Simulation summary

* amorphous SiO2 with 4.1 OH per nm², band of the Si-O stretch of OH bonded to Si (mixed with the motion of the slab's own bonds; the 2nd highest in wavenumber of 3 such; 2 modes per cell) at the reacting site after the step O-H* + HfCl4 → O-HfCl3* + HCl, 1.5 nm² cell: PBEsol (remark: such values missed their lab check in r2SCAN+rVV10; one small patch, and a learned potential made the glass; the product may have lower forms) intensity-weighted band center in the harmonic approximation 958 cm⁻¹